DFT results

formula, symmetry, functional, result
C15H13N3O2S, P-1, r²SCAN+rVV10, E_form -0.07 eV/atom
Br2Fe2O5Sr3, I4/mmm, r²SCAN+U+rVV10, mean Sr Bader volume 16.5 Å³; mean Fe Bader volume 8.1 Å³; mean O Bader volume 13.2 Å³; mean Br Bader volume 33.4 Å³
CCrGaMn, P-6m2, DFT-r2SCAN, magnetic moment per atom 0.00 μB/atom
GeMgNa2S4, I-4, DFT-HSE06, theoretical VBM–CBM gap 3.99 eV
IrMnRh4, Cmmm, DFT-r2SCAN, elastic constant C11 391 GPa; elastic constant C12 172 GPa; elastic constant C13 195 GPa; elastic constant C22 397 GPa; elastic constant C23 177 GPa; elastic constant C33 385 GPa
Ca8Pd2Bi, C2/m, DFT-r2SCAN, real permittivity ε′ at 633 nm -5.6; dielectric loss factor ε″ at 633 nm wavelength 8.8
CoO7P2Sr, P2_1/c, r²SCAN+U, m_e* (DOS) 24 m_e; N_C (300 K) 2.9e+21 cm⁻³; spacing of the two lowest conduction bands in the spin channel of the CBM 0.00 eV; hole mass 25 m_e; hole density-of-states effective mass 12 m_e; N_V (300 K) 1.1e+21 cm⁻³
NaCaInBr6, P-31c, r²SCAN+rVV10, unsigned quadrupole coupling constant (QCC) of Ca 0.585 MHz; max. NQR freq. (Ca) 0.125 MHz; electric field gradient V_zz at In -0.21 ×10²¹ V/m²; In-site field-gradient asymmetry parameter 0.00; unsigned quadrupole coupling constant (QCC) of In 3.95 MHz; max. NQR freq. (In) 0.659 MHz